| Crystal | System | Functional | Remark | Result |
|---|---|---|---|---|
| F-doped amorphous In-Ga-O (one F_O, In:Ga = 1:1) | on a fourfold-coordinated O site with Ga (1.98, 2.04 Å) and In (2.16, 2.54 Å) neighbors in the defect-free host | DFT (r2SCAN) | a learned potential made the glass; not checked against measurements; one site in one model | reaction energy of filling the O vacancy (negative if favourable) (from ½F2, charge 0 when empty and +1 when filled, Fermi level at the conduction band minimum) -5.16 eV; reaction energy of filling the O vacancy (negative if favourable) (from ½F2, charge +2 when empty and +1 when filled, Fermi level at the conduction band minimum) -5.06 eV |
| a-InGaZnO (In:Ga:Zn = 1:1:2) with one O atom replaced by F | 3-fold O site, pre-defect distances 1.84/1.88 Å to Ga and 1.97 Å to Zn | DFT (r2SCAN) | a learned potential made the glass; not checked against measurements; one site in one model; includes a lasting rearrangement of the glass | reaction energy of filling the O vacancy (negative if favourable) (from ½F2, charge 0 when empty and +1 when filled, Fermi level at the conduction band minimum) -4.95 eV; reaction energy of filling the O vacancy (negative if favourable) (from ½F2, charge +2 when empty and +1 when filled, Fermi level at the conduction band minimum) -4.04 eV |
| amorphous InGaZnO₄ (quenching rate = 3 K/ps) with one O atom replaced by F | on the oxygen site formerly bound to gallium at 1.85 Å, zinc at 1.97 and 2.14 Å and indium at 2.21 Å | HSE06 (relaxed in HSE06) | a learned potential made the glass; not checked against measurements; one site in one model | reaction energy of filling the O vacancy (negative if favourable) (from ½F2, charge 0 when empty and +1 when filled, Fermi level at the conduction band minimum) -4.46 eV; reaction energy of filling the O vacancy (negative if favourable) (from ½F2, charge +2 when empty and +1 when filled, Fermi level at the conduction band minimum) -4.69 eV |
| a-InGaZnO (In:Ga:Zn = 1:3:6) with one O atom replaced by Cl | on the oxygen site formerly bound to gallium at 1.85 Å, zinc at 1.96 and 2.05 Å and indium at 2.63 Å | HSE06 (relaxed in HSE06) | a learned potential made the glass; not checked against measurements; one site in one model | reaction energy of filling the O vacancy (negative if favourable) (from ½Cl2, charge 0 when empty and +1 when filled, Fermi level at the conduction band minimum) -1.75 eV; reaction energy of filling the O vacancy (negative if favourable) (from ½Cl2, charge +2 when empty and +1 when filled, Fermi level at the conduction band minimum) -1.78 eV |
| N-doped amorphous Ga-Zn-O (one N_O, Ga:Zn = 1:1) | O site with d(O–Ga) = 1.91 Å and d(O–Zn) = 1.98, 2.00, 2.02 Å in the defect-free cell | HSE06 (relaxed in HSE06) | a learned potential made the glass; not checked against measurements, and a related check on crystals missed; one site in one model | reaction energy of filling the O vacancy (negative if favourable) (from ½N2, charge 0 when empty and -1 when filled, Fermi level at the conduction band minimum) -0.32 eV; reaction energy of filling the O vacancy (negative if favourable) (from ½N2, charge +2 when empty and -1 when filled, Fermi level at the conduction band minimum) 0.32 eV |
| F-doped amorphous In-Zn-O (one F_O, In:Zn = 1:2) | averaged over sites | hybrid DFT (HSE06) | a learned potential made the glass; not checked against measurements; the sites that gave a value needn't be typical | reaction energy of filling the O vacancy (negative if favourable) (from ½F2, charge 0 when empty and +1 when filled, Fermi level at the conduction band minimum) -4.37 eV |
| a-InGaZnO (In:Ga:Zn = 2:1:1) with one O atom replaced by N | 3-fold O site, pre-defect distances 1.83/1.84 Å to Ga and 2.03 Å to Zn | DFT (r2SCAN) | a learned potential made the glass; not checked against measurements, and a related check on crystals missed; one site in one model | reaction energy of filling the O vacancy (negative if favourable) (from ½N2, charge 0 when empty and -1 when filled, Fermi level at the conduction band minimum) 0.36 eV; reaction energy of filling the O vacancy (negative if favourable) (from ½N2, charge +2 when empty and -1 when filled, Fermi level at the conduction band minimum) 1.53 eV |
| Cl on O's site in amorphous In-Ga-Zn oxide (In:Ga:Zn = 1:1:4) | at an O site originally bonded to Ga at 1.82 Å, Zn at 1.90 Å, Zn at 1.94 Å | HISS | a learned potential made the glass; not checked against measurements; one site in one model | reaction energy of filling the O vacancy (negative if favourable) (from ½Cl2, charge 0 when empty and +1 when filled, Fermi level at the conduction band minimum) -2.08 eV; reaction energy of filling the O vacancy (negative if favourable) (from ½Cl2, charge +2 when empty and +1 when filled, Fermi level at the conduction band minimum) -3.18 eV |
| F on O's site in amorphous In-Ga oxide (In:Ga = 1:2) | at an O site originally bonded to Ga at 1.86 Å, Ga at 1.87 Å, Ga at 2.06 Å | DD-PBE0 | a learned potential made the glass; not checked against measurements; one site in one model | reaction energy of filling the O vacancy (negative if favourable) (from ½F2, charge 0 when empty and +1 when filled, Fermi level at the conduction band minimum) -4.17 eV; reaction energy of filling the O vacancy (negative if favourable) (from ½F2, charge +2 when empty and +1 when filled, Fermi level at the conduction band minimum) -4.70 eV |
| Cl occupying the oxygen site in a-In₂O₃ | on the site of a host O formerly bound to In (2.06 Å), In (2.13 Å), In (2.21 Å) and In (2.44 Å) | DFT (r2SCAN) | a learned potential made the glass; not checked against measurements; one site in one model | reaction energy of filling the O vacancy (negative if favourable) (from ½Cl2, charge 0 when empty and +1 when filled, Fermi level at the conduction band minimum) -1.88 eV |
| a-InGaZnO (In:Ga:Zn = 2:1:3) with one O atom replaced by F | 3-fold O site, pre-defect distances 1.85/2.10 Å to Zn and 2.15 Å to In | HISS | a learned potential made the glass; not checked against measurements; one site in one model | reaction energy of filling the O vacancy (negative if favourable) (from ½F2, charge 0 when empty and +1 when filled, Fermi level at the conduction band minimum) -4.54 eV; reaction energy of filling the O vacancy (negative if favourable) (from ½F2, charge +2 when empty and +1 when filled, Fermi level at the conduction band minimum) -4.99 eV |
| F on O's site in amorphous In-Zn oxide (In:Zn = 1:5) | at an O site originally bonded to Zn at 1.98 Å, Zn at 2.01 Å, In at 2.16 Å, In at 2.23 Å | hybrid DFT (HSE06) | a learned potential made the glass; not checked against measurements; one site in one model | reaction energy of filling the O vacancy (negative if favourable) (from ½F2, charge 0 when empty and +1 when filled, Fermi level at the conduction band minimum) -4.64 eV; reaction energy of filling the O vacancy (negative if favourable) (from ½F2, charge +2 when empty and +1 when filled, Fermi level at the conduction band minimum) -4.74 eV |